At the r²SCAN+rVV10 with HSE06 band edges level, P on Cd's site in Mg3CdTe4 (P-43m) (an ordered alloy) (remark: a charge may not be stable; such peaks were too low in GaN) shows an emission maximum assuming radiative hole capture by a center of charge 0 of 0.77 eV.

At the r²SCAN+rVV10 on r²SCAN geometries level, the recoil ejection of Hf from the surface of hydroxylated monoclinic HfO2(001), with 7.6 bridging OH per nm², then modified (OH replaced by F: 0.9 per nm²) (outward normal recoil of Hf (5 Hf-O, 1 Hf-F surface bonds, depth 1.75 Å below the top atom), cell area 1.06 nm², 0 K) (remark: not checked against measurements) shows a ΔE for removal of neutral Hf to infinity (all atoms frozen) of 25.38 eV.

At the PBEsol on r²SCAN geometries level, amorphous HfO2 with one added Ti atom (E_F = E_g/2 above the VBM) (remark: not checked against measurements; a learned potential made the glass; this method may prefer other sites) shows a minimum-energy charge state q of 4 e.

According to DFT (PBEsol), interstitial B at the coincidence interface of tetragonal MoSi2(110) with β-Si3N4(0001) (area per solute 0.53 nm², supercell with 3:1 surface cells, rotation angle 29.9°, in-plane strains in Si3N4 of 3.1% and 2.8%) (remark: not checked against measurements; an idealized interface, with no sites tried inside the Si3N4) has a ground-state-site segregation energy from an interstitial site in bulk MoSi2 (negative if energetically favourable) of -2.83 eV.

According to DFT (r2SCAN), an Y–O defect pair (Y_La–O_i) in hexagonal La2O3 (q = +2, 4-fold coordinated O site, host O–La bond lengths 2.37–2.45 Å) has a mean Bader charge on 2 O atoms at 3.5 Å from the defect centre of -1.44 e, a net Bader charge of one lanthanum atom located 3.7 Å from the centre of the defect of 2.08 e, a mean Bader charge on 2 O atoms at 3.8 Å from the defect centre of -1.38 e and a mean Bader charge on 2 O atoms at 5.3 Å from the defect centre of -1.42 e.

At the hybrid DFT (HSE06) level, a P atom occupying a Se lattice site in ordered GeSe0.25S0.75 (P-1) (alloy with an ordered atomic arrangement) shows a nearest-neighbour P–Ge distance, charge state 0 of 2.37 Å, a distance of the P atom from the lattice site, charge 0 of 0.13 Å, a nearest-neighbour P–Ge distance, charge state -1 of 2.43 Å and a distance of the P atom from the lattice site, charge -1 of 0.07 Å.

At the ωB97M-V/SMD//B3LYP-D4 level, Si–F bond scission via acid hydrolysis with H3O⁺(aq) in the post-halogen-etch silicon model cluster Si(SiH3)3–F (6 additional explicit water molecules, 1 M etchant, direct pathway without adduct formation) (remark: this method missed its lab check; the change with temperature is unreliable; probably too high, as the hydronium must stay beside the bond) shows a Gibbs free energy of activation ΔG‡ at 80 °C for the greatest climb from the reactants or any previously reached minimum of 67.5 kJ mol⁻¹, a per-bond log10 TST rate (rate in s⁻¹) for 1 M etchant at T = 80 °C of 2.9, a Gibbs free energy of activation ΔG‡ at 160 °C for the greatest climb from the reactants or any previously reached minimum of 81.2 kJ mol⁻¹ and a per-bond log10 TST rate (rate in s⁻¹) for 1 M etchant at T = 160 °C of 3.2.

At the HSE06 ΔSCF on r²SCAN+rVV10 geometries level, a Co atom (bonded to 5 C and Co; one of 2 alike) of intact adsorbed dicobalt hexacarbonyl tert-butylacetylene on hydroxylated m-ZrO2(-111) slab with 4.5 bridge-bonded OH per nm² of surface (adsorption density 0.75 nm⁻²) (remark: its lab check passed, but had no case like this; its calibration, in a metal, may not carry over; at best metastable, as a reacted form is lower; less sure, as electrons probably drifted into a level that the hole pulls down; less sure for a transition metal in a compound) shows a Co 2p3/2 core ionization energy (relative to the vacuum level of the surface with no adsorbate, calibrated using one experimental peak) of 786.05 eV.

At the DFT (r2SCAN) level, Mg interstitial at the perfect screw dislocation in Si (Fd-3m) (Burgers vector 1/2⟨110⟩, line along ⟨110⟩, core structure: glide set, reconstructed with a double period, one defect per 15.4 Å of line) (remark: this method missed its lab check; the clean core has a lower form, which was corrected for; an electronic state is unsure) shows a segregation energy from the bulk (charge state +2) to the dislocation core (charge state +1), Fermi level at mid-gap, sign chosen so that positive means attraction of 1.25 eV, a segregation energy to the dislocation for charge state +2, sign chosen so that positive means attraction of 1.06 eV and a segregation energy to the dislocation for charge state +1, sign chosen so that positive means attraction of 1.44 eV.

According to HISS, interstitial O in amorphous InGaZnO4 of low density (5.53 g/cm³) (at a site where it rests at charge 0 as a peroxide ion, with O bonded to Zn at 2.06 Å, Ga at 2.28 Å, In at 2.38 Å, and O bonded to Zn at 2.01 Å, In at 2.19 Å, Fermi level at the conduction band minimum, against ½O2) (remark: a learned potential made the glass; not checked against measurements, and a related check on crystals missed; one site in one model) has an E^f (q = 0) of 0.73 eV and an E^f (q = -2) of -1.85 eV.

According to DFT (PBEsol), Ar diffusion along the coincidence interface of Ru(0001) with Ti-terminated TiN(111) (matched at 16:13 surface cells, rotated by 13.9°, TiN strained by 0.3% and 0.3%) (remark: the same calculation in r2SCAN missed its lab check; an idealized interface) has an Ar–V pair migration energy along [2-1-10] (Ru sites) of 3.38 eV and an Ar–V pair migration energy along [01-10] (Ru sites) of 3.38 eV.

At the r²SCAN+rVV10 level, isolated Ti_ad on Ir(111) (biaxial tension, ε = 1.5%) (remark: not checked against measurements) shows an E_a for hopping along the fast-diffusion direction of 0.453 eV.

According to RPBE, Zr-doped Σ11 (113)[1-10] symmetric tilt grain boundary in fcc Rh (solute coverage of one atom per 0.84 nm²) (remark: the same calculation in r2SCAN missed its lab check) has an E_seg,min (from a bulk Rh substitutional site, negative if bound) of -0.26 eV.

According to TASK on r²SCAN+rVV10 geometries, 2H-MoSe2 (P63/mmc) substitutionally doped with osmium to 6.7×10²⁰ cm⁻³ (4.17% of the molybdenum sites) (no SOC, bulk layered, periodic neutral dopants at the undoped r2SCAN+rVV10 lattice constants, mm2 site) (remark: not checked against measurements; another form is close in energy, and other methods may prefer it; other states lie between the host-like edges) has a calculated bandgap shift upon doping, measured between the host-like band edges of 0.069 eV.

At the ωB97M-V/SMD//B3LYP-D4 with no outer waters level, the uncharged aqueous species [Y(SO4)(OH)(H2O)6] (dodecahedral, singlet, ligand bound by 1 sulfuryl O; ligand, in any protonation state: sulfate) shows an Y charge in Knizia's intrinsic atomic orbital scheme of 1.37 e, a q_IAO(SO4 ligand) of -1.56 e, an IAO charge per coordinated H2O (avg.) of 0.13 e, an IAO charge on the hydroxide ligand of -0.60 e and a partial charge on the most positive H atom from intrinsic atomic orbital analysis of 0.431 e.

According to DFT (r2SCAN), a vacancy of O in alpha-quartz GeO2 (P3121) (net spin 1 μB at charge +1 and 0 μB at charge 0, in a metastable form at charge +1) (remark: one charge is never the lowest (negative U); from an extrapolated curve; such values missed their lab check) has an E_rel (q = +1, from the q = 0 geometry) of 0.89 eV and an electron–phonon coupling strength (Huang–Rhys factor) in charge state +1, from the geometry of charge state 0 of 38.

At the DD-r²SCAN level, a Sn–vacancy defect pair (Sn_Ga–V_Ga) in zinc blende GaAs (global-minimum configuration found for each charge state) shows a relaxation volume in charge state -1 with the Fermi level at the valence band maximum of -3.5 Å^3, a ΔV_rel (q = -1, E_F = E_C) of -21.7 Å^3, a lowest (most negative or least positive) strain derivative of the formation energy among defect orientations, (001) biaxial tension, charge state -1, Fermi level at the valence band maximum of 8 meV/%, a maximum dE_f/dε over defect orientations for biaxial tensile strain in the (001) plane, q = -1, E_F at the VBM of 29 meV/%, a strain sensitivity of the defect formation energy under [110] uniaxial tensile stress, signed minimum over orientations (q = -1, Fermi level at VBM) of -17 meV/% and a max. dE_f/dε over orientations (uniaxial stress ∥ [110], tensile ε > 0, q = -1, E_F = E_VBM) of 35 meV/%.

According to r²SCAN on HSE06 geometries, a N–N defect pair (N_O–N_O) in sinoite (Si2N2O) (charge -1, spin 1/2, about Cs symmetry, nucleus: Si with 4 N at 1.70 to 1.73 Å, 1.7 Å from the atom with the most spin, mean of 2 alike) (remark: this charge is never the stable one) has a Voronoi atomic spin population ρ of -0.002 electrons.

At the r²SCAN-D4/SMD//B3LYP-D4 level, the aqueous cleavage of the Si-O bond of Si(SiH3)3-OH (a cluster model of silicon) by OH⁻ (3 additional explicit water molecules, 1 M etchant, associative mechanism) (remark: this method missed its lab check) shows a ΔG of the reactant complex vs. separated reactants (25 °C) of -23.8 kJ mol⁻¹, a free energy of TS1 (Si–O formation with H transfer) relative to the isolated reactants at 25 °C of 30.7 kJ mol⁻¹, a ΔG of the adduct intermediate with respect to the separate reactants at 25 °C of 11.2 kJ mol⁻¹, a ΔG of TS2 vs. separated reactants (Si–O cleavage, 25 °C) of 33.4 kJ mol⁻¹ and a product-complex free energy at 25 °C, referenced to the free reactants of -20.4 kJ mol⁻¹.

According to HSE06-D3(BJ)//r²SCAN+rVV10, the reaction AlCH3(g) + H* → AlH(CH3)* (insertion in a surface bond) at a surface Si atom on 2×1 reconstructed (001) surface of 3C-SiC covered with H (1.52 nm² slab cell) (remark: not checked against measurements) has a precursor-state adsorption energy before reaction (negative = bound) of -0.70 eV and an energy of the product relative to the separated reactants of -1.87 eV.

At the rev-vdW-DF2 level, the band of the Si-O stretch of OH bonded to Si (one mode per cell) at the reacting site after the step O-H* + SiPh(OMe)3 → O-SiPh(OMe)2* + MeOH on amorphous SiO2 with 4.1 OH per nm² (1.5 nm² cell) (remark: such values missed their lab check in r2SCAN+rVV10; one small patch, and a learned potential made the glass; the product may have lower forms) shows a harm. freq. of 938 1/cm.

According to PBE0-D3(BJ)//ωB97X-D3(BJ), the gas-phase reaction MoCp2 + SiH3NHSiH3 → MoH(N(SiH3)2)Cp2 (second reactant: a molecular model of an imide bridge; surface modeled: silicon nitride) (remark: not checked against measurements) has a TS enthalpy relative to isolated reactants (triplet surface, T = 298 K) of 114.9 kJ mol⁻¹.

According to DFT (PBEsol), the band of the antisymmetric C-H stretch of CH3 bonded to Si (4 modes per cell) at the reacting site after the step SiMe3(NMe2) → SiMe3* + NMe2* on clean (010) surface of the β polymorph of Ga2O3 (lateral cell size 1.4 nm²) (remark: not checked against measurements; the product may have lower forms; rough, from few k-points) has an integrated IR absorption intensity per cell, summed over both in-plane polarisations of 57 km/mol.

According to PBE0-D3(BJ)//ωB97X-D3(BJ), the gas-phase addition MoO2Br2 + SiCl(CH3)3 → MoO(Si(CH3)3(O))Br2Cl (remark: not checked against measurements) has an enthalpy of activation at 298 K (singlet pathway, from separated reactants) of 82.3 kJ mol⁻¹.

According to HSE06-D3(BJ)//r²SCAN+rVV10, the etch step (*N)2(*NH)Si(NH2) + HF(g) → (*N)(*NH)SiF(NH2) + *NH (HF breaking the Si-N back bond (to *N), with a neighbouring group of the surface as the proton's relay) on a-Si3N4 (NH2 areal density = 4.3 nm⁻², NH areal density = 4.3 nm⁻²) (Si site with initial Si-N bond lengths of 1.71, 1.71, 1.81 and 1.85 Å, cleavage of the 1.85 Å bond, 1.16 nm² surface cell) (remark: not checked against measurements; one patch of a glass that a learned potential made; one site of one small amorphous model; the surface is metastable, as it has a lower form) has a net energy change from non-interacting reactants to product at the preferred site among those tested of -2.18 eV.

According to r²SCAN+rVV10, the band of the rock of NH2 bonded to two Ru (one mode per cell) at the reacting site before the step NH2* → NH* + H* (earlier: NH2 is adsorbed alone) on pristine Ru(0001) (lateral cell size 1.0 nm²) (remark: not checked against measurements) has an integrated IR absorption intensity per cell, polarised along the surface normal of 0.0 km/mol.

According to r²SCAN on HSE06 geometries, a Li–Si defect pair (Li_Al–Si_Al) in wurtzite AlN (P6_3mc) (charge 0, spin 1/2, about C1 symmetry, nucleus: Al with 4 N at 1.87 to 1.91 Å, 1.89 Å from the atom with the most spin, the higher in isotropic coupling's size of 2 such) has a ²⁷Al quadrupolar coupling constant of 4.85 MHz and a Voronoi atomic spin population ρ of -0.004 electrons.

At the LDA on PBEsol geometries level, O atoms randomly occupying interstitial sites in TiSi2 (Cmcm) (defect-to-lattice-site ratio 3.0:100) (remark: the interstitials may not be on their most stable site) shows a change in total energy per interstitial on starting instead at the site a later density-functional search found of -0.18 eV.

At the harmonic transition-state theory on optB88-vdW//rev-vdW-DF2 level, the loss of one I atom from adsorbed BHI2 to the Mo(111) surface, leaving BHI* and I* (remark: the same calculation in rev-vdW-DF2 missed its lab check on barriers; the saddle is mainly another motion than the bond's breaking; a reactant or product has no intact minimum; further bonds break past the saddle) shows a lg(k_fwd/s⁻¹) at 200 °C of 12.2, a lg(k_fwd/s⁻¹) at 300 °C of 12.2, a lg(k_fwd/s⁻¹) at 400 °C of 12.3 and a log10 of the reactive sticking coefficient at 300 °C of 0.0.

According to HSE06 on r²SCAN geometries, an O atom (bonded to 4 Zn; 3.17 Å from the defect) at an O vacancy holding one H (charge +1; as H on metal; the missing O was bonded to 1 In and 3 Zn; nearest metals Zn at 1.8 Å, In at 2.1 Å, Zn at 2.5 Å, Zn at 2.6 Å and Zn at 2.9 Å) in a-InZnO (In:Zn = 1:3) (remark: such values missed their lab check; a learned potential made the glass) has a ¹⁷O quadrupole coupling constant (C_Q) of -2.04 MHz.

At the rev-vdW-DF2 on r²SCAN+rVV10 geometries level, Ca single atom on a free-standing 1H-MoTe2 monolayer with a single O-for-Te substitution in the top Te layer (remark: the same calculation in r2SCAN+rVV10 missed its lab check) shows an adsorption energy at the most stable site, relative to the isolated atom (positive = bound) of 2.39 eV, a saddle-point energy for permeation relative to the free atom of 1.03 eV, a ΔE_min (ref. adatom on pristine sheet) of -1.43 eV and a ΔE_TS for passing through the sheet (ref. adatom on pristine sheet) of 1.99 eV.

At the r²SCAN+rVV10 level, a Cl atom (bonded to Si) of intact adsorbed SiH2Cl2 on bare a-Al2O3 (adsorption density 0.90 nm⁻²) (remark: one small patch, and a learned potential made the glass; at best metastable, as a reacted form is lower) shows a Cl-Si bond distance of 2.03 Å and a height z (z = 0 at the top heavy atom of the adsorbate-free surface) of 3.7 Å.